Calculated properties

AlIn2P2As (space group Cm) by PBE+D3(BJ)+SOC (remark: doubtful: it includes the strain energy of another functional's geometry) -> formation energy from the elements -0.27 eV per atom
Zr3TiN2 (space group Amm2), V(Zr)^0 (site 1 of 2), simulation box of 24 atoms by DFT (PBE) -> average outward movement of the atoms coordinating the defect site 0.085 angstrom, maximum change in position of a host atom 0.143 angstrom
AuGaO2 (space group P63/mmc) by DFT (PBE) -> cell parameter a 3.053 angstrom, c-axis length 12.44 angstrom
BN (boron nitride) (space group P-6m2), 2D sheet, layer number N = 1 by r2SCAN meta-GGA -> electron affinity 0.80 eV; vs experiment: BN (cubic, F-43m): electron affinity = -0.3 eV
FeCoB2 (space group Pmn21), (100) surface, 9.0 Å film by r2SCAN meta-GGA (remark: doubtful) -> WF 4.98 eV
NiPd, slab cut parallel to the (110) plane, slab thickness ca. 8 Å, Miller indices {100} in the underlying cubic lattice, Co substitution at the outermost Ni positions by r2SCAN meta-GGA -> calculated band gap Eg 0.00 eV
RbF (rubidium fluoride) (space group Fm-3m), (001) facet, 8.2 Å slab by SevenNet-0 (machine-learned potential) -> surface energy 0.15 J m⁻²
CdHgSSe (space group R3m), (11-20) facet, 4.3 Å slab by PET-OMAD-S (machine-learned potential) -> surface energy 0.23 J m⁻²